Calculated properties

Calculations on the reaction O-H* + MoO2Cl2 → O-MoO2Cl* + HCl at a full inhibitor layer of butyltrihydroxysilane (bound by Si(nBu)(OH)3 + OH* → SiC4H11O3* + H2O; 3.6 per nm²) on amorphous Al2O3 film surface with an areal OH density of 7.2/nm² (1.11 nm² cell) with rev-vdW-DF2//r2SCAN+rVV10 (remark: not checked against measurements; from a constrained structure, not a true saddle; one patch of a glass that a learned potential made; the slab has a lower form) yield a ΔE‡ relative to the separated reactants of 0.63 eV and a barrier height measured from the adsorbed state of 1.06 eV.
Calculations on the reaction Si-O + H2O → Si-OH + H-O of one molecule with one Si-O bond in amorphous MgSiO3 (at one 1.71 Å bond picked for a low product, with the attacked Si bonded to 4 O, and the leaving O to 2 Si and 1 Mg at angles of 112° and 112° to the bond) with PBE0-D3(BJ) on r2SCAN+rVV10 geometries (remark: barely checked against measurements; a learned potential made the glass; other bonds change too; probably about 0.2 eV too low, to judge by coupled cluster on molecules; the search is unsure in glasses with a metal; counted from a lower form of the glass) yield a ΔE‡ (relative to the separated gas molecule and glass) of 2.05 eV.
Calculations on the reaction Ru(chd)(CO)3 → Ru(chd)(CO)2* + CO* (Ru(chd)(CO)3 = tricarbonyl(1,3-cyclohexadiene)ruthenium) on clean (111) facet of Cu (0.88 nm² cell) with RPBE//r2SCAN+rVV10 (remark: r2SCAN+rVV10 missed its lab check on barriers) yield a ΔE‡ relative to the separated reactants of 1.64 eV.
Calculations on the reaction Hf(OtBu)4 → C16H35HfO4* + H* (by C-H scission; Hf(OtBu)4 = tetrakis(tert-butoxo)hafnium) at a full inhibitor layer of butanethiol (bound by BuSH → C4H9S* + ½ H2; 5.7 per nm²), less one molecule per cell, on clean (0001) facet of Ru (1.57 nm² cell) with rev-vdW-DF2//r2SCAN+rVV10 (remark: not checked against measurements) yield a ΔE‡ relative to the separated reactants of 1.71 eV, a barrier height measured from the adsorbed state of 2.43 eV, a transition-state destabilization by the inhibitor (positive if raised), inhibited minus uninhibited surface at their respective best sites of 3.26 eV and a ΔEr for forming the adsorbed products from the non-interacting reactants of 1.37 eV.